(001) surface of monoclinic ZrO$_2$, hydroxylated with 7.5 bridging OH per nm², reaction O-H* + InMe3 → O-InMe2* + CH4 (first ligand exchange), lateral cell size 1.07 nm² by transition-state theory on HSE06-D3(BJ)//r²SCAN+rVV10 (remark: r2SCAN+rVV10 missed its lab check on barriers) => log10(k$_f$/s⁻¹) at 100 °C starting from the adsorbed pre-reaction complex 6.9, log10(k$_f$/s⁻¹) at 200 °C starting from the adsorbed pre-reaction complex 8.3, log10(k$_f$/s⁻¹) at 300 °C starting from the adsorbed pre-reaction complex 9.2, log10(k$_f$/s⁻¹) at 400 °C starting from the adsorbed pre-reaction complex 9.9
aqueous conversion of [Ba(C2O4)(H2O)8] (tricapped trigonal prismatic, singlet, ligand bound by 1 carboxyl O) to [Ba(C2O4)(H2O)5] (pentagonal bipyramidal, singlet, ligand bound by 2 carboxyl O), balanced by liquid water; ligand, in any protonation state: oxalate by LC-ωPBE-D3(BJ)/SMD//B3LYP-D4 with no outer waters (remark: not checked against measurements) => standard ΔG at 25 °C -26.0 kJ mol⁻¹
gaseous LuBr3, name: lutetium tribromide by binary-encounter-Bethe (BEB) theory on G0W0 levels//ωB97X-D3(BJ) (remark: not checked against measurements) => maximum total ionisation cross section by electron impact 16.7 Å², electron energy at which the ionization cross section peaks 64 eV
Al$_3$O$_3$N in the amorphous state, reaction Al-O + NH3 → Al-NH2 + H-O of one molecule with one Al-O bond, at the bond with the most stable TS found by r²SCAN+rVV10 (remark: barely checked against measurements; a learned potential made the glass; probably about 0.2 eV too low, to judge by coupled cluster on molecules; the search is unsure in glasses with a metal; the attacked bond doesn't fully break; a higher saddle may lie on the way; includes the molecule's move from another atom, where it may react more easily) => transition-state energy above the molecule's lowest state beside the bond 0.59 eV
wurtzite Al$_{0.67}$Sc$_{0.33}$N(0001) film sandwiched between two Mo(110) electrodes under short-circuit boundary conditions, 8 cation planes thick, ordered alloy with zigzag chains of the rarer cation, at +2% biaxial strain, bcc Mo strained to fit the film, abrupt single-domain model by PBEsol with a finer k-mesh on r²SCAN+rVV10 geometries (remark: the same calculation in HSE06 missed its lab check; the electrode is strained by up to 5.7%) => electron SBH at the interface on the tail side of the polarization vector 0.58 eV, Φ$_n$ (P pointing toward the interface) 0.80 eV, hole SBH at the interface on the tail side of the polarization vector 1.79 eV, hole Schottky barrier height with polarization pointing toward the interface 1.57 eV
Y+V co-substituted ZrO$_2$ with the tetragonal P42/nmc structure (cation-site fractions: 6.25% Y, 6.25% V), zero stress, one Zr$_{28}$Y$_2$V$_2$O$_{64}$ special quasirandom structure (SQS) by r²SCAN+rVV10 => average effective coordination number of Y 7.7, mean interatomic distance from Y to its bonded neighbors 2.313 Å, average effective coordination number of Zr 6.5, mean interatomic distance from Zr to its bonded neighbors 2.146 Å, average effective coordination number of V 4.0, mean interatomic distance from V to its bonded neighbors 1.744 Å
wurtzite ZnO (P63mc), Mg on Zn's site next to Sn on Zn's site, charge +1, spin 1/2, about Cs symmetry, nucleus: Mg with 4 O at 1.94 to 2.02 Å, part of the defect, 3.3 Å from the atom with the most spin by HSE06 (remark: probably depends on the cell's size) => ²⁵Mg nuclear quadrupole coupling constant 7.87 MHz, EFG asymmetry (V$_{xx}$ − V$_{yy}$)/V$_{zz}$ 0.39, Voronoi spin population of the atom 0.006 electrons, N$_s$↑ − N$_s$↓ in the atom's PAW sphere 0.001 electrons
GaN (gallium nitride), Be$_{i}$–Cd$_{Ga}$ center, charge +1, C1 but nearly Cs symmetry, local vibrational mode: the highest of 7, mainly a stretch of N-Be by RPBE at r²SCAN's lattice => wave number within the harmonic approximation 946 cm-1
cluster of 3 Co atoms on α-cristobalite SiO$_2$(101) terminated by 2.4 OSi(CH3)3 and 2.4 OH groups per square nanometer, no reaction with the surface by rev-vdW-DF2 (remark: the same calculation in r2SCAN+rVV10 missed its lab check; may include a change of the surface itself; an atom lies within the surface; rests on an intact structure that is metastable against reacting with the surface; the flat form isn't level) => energy change on going from the flat-lying to the heaped or upright form 0.13 eV
surface reaction IrF$_6$(ads) → IrF$_5$(ads) + F(ads) on Al/Ir-terminated IrAl(110) initially covered with C$_2$H$_5$ at 3.9 per nm², lateral cell area: 1.02 nm² by rev-vdW-DF2 (remark: this method missed its lab check on clean surfaces' barriers) => reaction barrier measured from the adsorbed reactant 0.03 eV, transition-state energy relative to the gas-phase reactant -4.75 eV
aqueous cleavage of the Ge-Ge bond of Ge(GeH3)(OH)2-GeH3 (a cluster model of germanium) by two HF, associative mechanism, 3 additional explicit waters, preformed etchant complex at 1 mol/L by PBE0-D3(BJ)/SMD//B3LYP-D4 (remark: this method missed its lab check) => G$_{rel}$ of the reactant complex (RC) at 25 °C, with the infinitely separated reactants set to zero 11.9 kJ mol⁻¹
HfZrO$_4$ (hafnium zirconium oxide) (Pc, #7), Si$_{Hf}$–Si$_{Hf}$ center, polar orthorhombic phase, Hf and Zr in alternate (001) planes, charge -1, spin 1/2, about C1 symmetry, nucleus: Zr with 8 O at 2.15 to 2.62 Å, with the most spin by DD-PBE0 on HSE06 geometries (remark: hardly checked against measurements for such a metal; this charge is never the stable one; the orbital term is left out, and may be large; the isotropic part lacks core polarization) => axial hyperfine parameter b of ⁹¹Zr (defined by A∥ = a + 2b) -20.2 MHz
tetragonal PbTiO$_3$ (P4mm, #99), Br$_{O}$ center, site 1b, first coordination shell 1 × Ti, average site–Ti distance 1.76 Å by HSE06 => minimum Br–Ti interatomic distance in charge state +1 2.50 Å, bromine displacement from the lattice site in the +1 charge state 0.01 Å, minimum Br–Ti interatomic distance in charge state 0 2.46 Å, bromine displacement from the lattice site in the 0 charge state 0.03 Å
Si(100)-(2×1):H with H–Si–Si–H dimers, Cl atom (in Cl2OV; bonded to V; one of 2 alike) of the adsorbed product of the step Si-H* + VOCl3 → Si-VOCl2* + HCl, at a coverage of 0.85/nm² by r²SCAN on r²SCAN+rVV10 geometries (remark: the product may have lower forms; less sure, as electrons probably drifted into a level that the hole pulls down) => final-state Bader charge of Cl, including the core-hole charge 0.08 e, ΔN$_{Bader}$ of the adsorbate (core-hole state minus ground state, overestimates charge transfer) 0.43
non-crystalline In-Zn oxide of metal composition In:Zn = 1:3, O atom (bonded to 1 In and 3 Zn; 3.78 Å from the defect) at an O vacancy holding two H (charge +2; as one H on metal and a hydroxyl; the missing O was bonded to 3 In and 1 Zn; nearest metals Zn at 1.7 Å, In at 2.0 Å, In at 2.6 Å, In at 3.0 Å and In at 3.6 Å) by r2SCAN (remark: such values missed their lab check; a learned potential made the glass) => ¹⁷O C_Q 1.77 MHz, electric-field-gradient (EFG) asymmetry η 0.62
clean Ir(111) surface, C atom (bonded to 3 H and N; one of 6 alike) of intact adsorbed HfCp(NMe2)3, at a coverage of 0.98/nm² by RPBE ΔSCF on r²SCAN+rVV10 geometries (remark: not checked against measurements; partly dissociated, with a bond stretched by over 18%) => ΔBE(C 1s) vs. C bonded to 3 H and N in HfCp(NMe2)3(g) (adsorbate-free surface work function added) -0.38 eV
pristine monoclinic HfO$_2$($\bar{1}$11), surface Hf atom (bonded to 6 O, and to F of the adsorbate; 1.1 Å below the adsorbate-free surface's top heavy atom) beside intact adsorbed CHF3, at a coverage of 0.76/nm² by r²SCAN ΔSCF on r²SCAN+rVV10 geometries (remark: its lab check passed, but had no case like this; less sure for a transition metal in a compound) => E$_B$(Hf 4f7/2) − E$_B$(substrate Hf 4f7/2) 0.30 eV, initial-state component of the Hf 4f7/2 binding energy shift with respect to the substrate line 0.20 eV, screening component of the substrate-referenced hafnium 4f7/2 binding-energy shift 0.10 eV
amorphous In-Ga-Zn-O (In:Ga:Zn = 2:1:1), O atom (neighbours Ga at 1.86 Å (which has 4 O), In at 2.25 Å (4 O), Zn at 2.25 Å (4 O), In at 2.29 Å (6 O); 2.45 Å from the defect) at an O vacancy (charge 0; the missing O was bonded to 1 In, 1 Ga and 1 Zn; nearest metals Ga at 1.5 Å, In at 1.7 Å, Zn at 2.0 Å, Ga at 3.1 Å and Zn at 3.5 Å), 1 eV broadening, energies calibrated against the measured ZnO peak by r²SCAN with half a core hole (remark: such values missed their lab check; a learned potential made the glass) => oxygen K-edge photoabsorption onset (defined by σ reaching 0.25 Mb) 531.65 eV, O K-edge absorption centroid position in the 528–548 eV window 538.33 eV, photon energy of the 1st of 3 absorption maxima at the oxygen K edge 533.7 eV, hν at the 2nd of 3 O K-edge absorption maxima 535.3 eV, position of the 3rd of 3 oxygen K-edge X-ray absorption peaks 539.6 eV
bare Cu2O(111), band of the antisymmetric Cu-O stretch of O bonded to three Cu and Hf (one mode per cell) at the reacting site after the step HfCl4 → HfCl3* + Cl*, 1.2 nm² cell by r²SCAN+rVV10 (remark: such values missed their lab check in r2SCAN+rVV10; another termination may be more stable; the product may have lower forms) => wave number (harmonic) 522 cm-1
amorphous In-Zn oxide (In:Zn = 5:1), Zn atom (bonded to 4 O at 1.87 to 2.20 Å), defect-free, quenched sample 6 by LAK on r²SCAN geometries (remark: such values missed their lab check; a learned potential made the glass) => ⁶⁷Zn quadrupole coupling constant (C_Q) 39.8 MHz
C (Fd-3m), N on C's site next to Sn on C's site, charge 0, spin 1/2, about Cs symmetry, nucleus: C with 4 C at 1.49 to 1.56 Å, 1.49 Å from the atom with the most spin, mean of 2 alike by r²SCAN on HSE06 geometries => Voronoi spin population of the atom -0.003 electrons
4H-SiC (P63mc), Au on Si's site, 4H polytype, charge -1, spin 1, on the hexagonal site of Si, about Cs symmetry, nucleus: Si with 4 C at 1.82 to 1.89 Å, 3.16 Å from the atom with the most spin by PBEsol on HSE06 geometries (remark: the ground state is unsure) => Voronoi spin population of the atom 0.005 electrons
polar o-Hf$_{0.25}$Zr$_{0.75}$O$_2$ with 6.25% of the cations replaced by Mg and 3.12% of the O sites left vacant as compensation, no applied stress, random alloy modelled by one Zr$_{23}$Hf$_7$Mg$_2$O$_{62}$ SQS, single-domain, axis convention: 1 the longest axis, 3 parallel to P on the fluorite-referenced branch by HSE06 (remark: not checked against measurements) => stiffness tensor element c$_{11}$ 333 GPa, stiffness tensor element c$_{22}$ 387 GPa, stiffness tensor element c$_{33}$ 396 GPa, stiffness tensor element c$_{23}$ 129 GPa, stiffness tensor element c$_{13}$ 97 GPa, stiffness tensor element c$_{12}$ 129 GPa
CH$_2$-bridged OSG (SiCOH) with CH$_2$ at 25% of the bridging sites (modeled as Si$_{32}$C$_{16}$O$_{48}$H$_{32}$), reaction Si-O + H2S → Si-SH + H-O of one molecule with one Si-O bond, at a typical Si–O–Si linkage of 144°, breaking bond 1.63 Å, target Si bonded to 4 O, leaving O to 2 Si by PBE0-D3(BJ) on r²SCAN+rVV10 geometries (remark: the same calculation in r2SCAN+rVV10 missed its lab check on reaction energies; the glass is a bond-switching model) => overall reaction energy from the free gas molecule and guest-free glass to the product (negative if downhill) 1.96 eV
bare TiN(100), Cl atom (in Cl3Si; bonded to Si, and to Ti of the surface; one of 4 alike) of the adsorbed product of the step Si2Cl6 → SiCl3* + SiCl3* (SiCl3 = trichlorosilyl), coverage 0.86 per nm² by RPBE ΔSCF on r²SCAN+rVV10 geometries (remark: not checked against measurements; the product may have lower forms) => Cl 2p3/2 binding energy shift relative to Cl bonded to Si in gas-phase Si$_2$Cl$_6$ (work function of the adsorbate-free surface added) -3.90 eV
interstitial C near the interface of nitrided SiO2 on the polar faces of 4H-SiC, 5.9 Å into the 4H-SiC from interface 1, the Si face, (0001), of 4H-SiC against nitrided SiO2, bonded to 1 C + 2 Si at charge +2, bonded to 1 C + 3 Si at charge -2 by HSE06 (remark: one site in one model) => M$_{tot}$ (spin) for charge state +1 1 μB, distance from the C atom to its nearest bonded neighbour, C, charge state +1 1.309 Å, IAO charge on the carbon atom (q = +1) -0.43 e, largest Hirshfeld-projected spin on any one atom, an C atom, charge state +1 0.31 μB
phosphorus-doped oxide (PSG) with 1 P per 8 Si (Si$_{32}$P$_4$O$_{74}$ cell), reaction Si-O + CH3OH → Si-OCH3 + H-O of one molecule with one Si-O bond, at a representative 1.61 Å Si–O bond, attacked Si coordinated by 4 O, leaving O by 2 Si, Si–O–Si angle 162°, before adsorption of the molecule by r²SCAN+rVV10 (remark: the glass is a bond-switching model) => net Bader charge of the silicon atom under attack 3.28 e, Bader charge of the leaving oxygen -1.64 e
interstitial O near the orthorhombic HfO$_2$(100)/amorphous SiO$_2$ interface, 0.1 Å into the orthorhombic HfO2 from interface 1, bonded to 1 Hf + 1 O at charge +1, bonded to 1 Hf + 1 Si at charge -2 by HSE06 (remark: one site in one model; a metastable level; this method missed its lab check) => ε(0/-1) − E$_{VBM}$ (orthorhombic HfO$_2$) 2.81 eV, trap depth ε(0/-1) below the o-HfO$_2$ CBM 3.22 eV, (0/-1) charge transition level above the a-SiO$_2$ VBM 3.37 eV, (0/-1) charge transition level below the CBM of amorphous SiO$_2$ 4.10 eV, ε(-1/-2) − E$_{VBM}$ (orthorhombic HfO$_2$) 1.53 eV, trap depth ε(-1/-2) below the o-HfO$_2$ CBM 4.50 eV
gaseous SOF3, name: trifluorooxosulfur by binary-encounter-Bethe (BEB) theory on G0W0 levels//ωB97X-D3(BJ) (remark: not checked against measurements) => electron energy at which the ionization cross section peaks 112 eV
amorphous In-Ga oxide (In:Ga = 1:5), O atom (bonded to 1 In and 2 Ga; 3.46 Å from the defect) at an O vacancy (charge 0; the missing O was bonded to 3 Ga; nearest metals Ga at 1.4 Å, Ga at 1.7 Å, Ga at 2.1 Å, Ga at 3.1 Å and Ga at 3.6 Å) by r2SCAN (remark: not checked against measurements; a learned potential made the glass; with the core hole its sign may differ) => O 1s binding energy shift without final-state effects, relative to the O average in the defect-free film 0.02 eV, defect-induced initial-state shift in the O 1s binding energy of the same atom 0.14 eV
N$_2$(ad) on a Ru(0001) slab preloaded with 2.5 acac ligands per nm², 1.59 nm² cell, acac: acetylacetonate by rev-vdW-DF2 (remark: this method missed its lab check on clean surfaces; the clean surface's cell may differ in width) => change in adsorption energy relative to the clean surface (positive = weaker binding) 0.01 eV
α-AlF3(01-12) with one added AlF3 unit, ligand transfer F* + Zn(CH3)2 → CH3* + ZnF(CH3), which hands CH3 to the added Al atom (originally bonded to 5 F), 1.92 nm² cell by r²SCAN+rVV10 => zero-point energy contribution to the activation energy from the adsorbed state -0.03 eV, zero-point correction to the apparent activation barrier, measured from the separated reactants 0.03 eV, ZPE contribution to the adsorption energy of the unreacted adsorbed state 0.06 eV, zero-point contribution to the reaction energy with reactants and products both at infinite separation 0.00 eV